Simulation summary

Y3Zn8Ga3 in Immm; DFT-r2SCAN (remark: metallic, and in good metals electrons carry most of the heat); bulk over shear modulus: 1.50; longitudinal sound speed: 4.87 km/s; transverse sound speed: 2.89 km/s; mean sound speed: 3.20 km/s; Debye temperature: 365 K; minimum lattice thermal conductivity: 0.87 W/(m K)